| formula | system | method | C-H distance in the transition state (breaking bond) [Å] | magnitude of the transition state's imaginary frequency (rigid slab) [cm-1] | net Bader charge on the adsorbate in the transition state [e] | zero-point correction to the forward barrier [eV] |
|---|---|---|---|---|---|---|
| dissociation (CH₃)₃CNH₂* → CH₃C(CH₂)(CH₃)NH₂* + H* on the Mo(110) surface precovered with 1.1 toluene molecules per nm² | supercell area of 1.75 nm² | rev-vdW-DF2 | 1.53 | 1055 | -0.38 | -0.18 |